Simulation summary

rhombohedral La6Ir2CoAu in R3, #146
functional: HISS
density of states within about 0.4 eV of the Fermi level: 0.626 states/eV per atom

TiAl3-type TaPd3, substitutional silver on the palladium site (site 2 of 2), 1 out of 27
functional: GGA-PBEsol
density of states within about 0.4 eV of the Fermi level: 0.396 states/eV per atom

tetragonal Ti8CN4 in P-4m2, #115, substitutional tin on the titanium site (site 1 of 4), 1 out of 16
functional: HSE
density of states within about 0.4 eV of the Fermi level: 0.384 states/eV per atom

ZrPtIn5 in P4/mmm, neutral C interstitial, 28-atom cell
functional: SOGGA
density of states within about 0.4 eV of the Fermi level: 0.420 states/eV per atom